Calculated properties

Crystal & Space group & Method & Result \\
\hline
orthorhombic GeIBr & Pmn2₁, No. 31 & optB88-vdW & calculated Eg^dir 1.893 eV \\
AuIrSe2 & R-3m & HSE06 & calculated band gap Eg 1.6 eV \\
orthorhombic In₄AlPAs₄ & Imm2, No. 44 & HSE06 & formation enthalpy -0.4 eV/atom \\
Cs2TeO4 & I-42m & SCAN+rVV10 & effective mass of electrons 0.76 m_0 \\